DFT results

rev-vdW-DF2 predicts that the band of the symmetric C-H stretch of CH3 bonded to C (one mode per cell) at the reacting site after the step Si-H* + Hf(NEtMe)4 → Si-NEtMe* + HfH(NEtMe)3 on hydrogen-terminated silicon (100)-(2×1) with one hydrogen atom at each end of every dimer (in-plane cell area of 1.2 nm²) (remark: not checked against measurements; the product may have lower forms) has an infrared intensity per cell for polarization perpendicular to the surface of 1.0 km/mol.

PBEsol gives the band of the O-H stretch of weakly hydrogen-bonded OH bonded to Hf and Si (one mode per cell) at the reacting site after the step O-HfCl3* + N2H4 → O-HfCl2(NHNH2)* + HCl (earlier: HfCl4 binds at O-H and loses Cl as HCl) on α-cristobalite SiO2(101) with 4.9 single silanols per nm² (1.6 nm² cell) (remark: not checked against measurements; the product may have lower forms) an infrared intensity per cell for polarization perpendicular to the surface of 2.5 km/mol.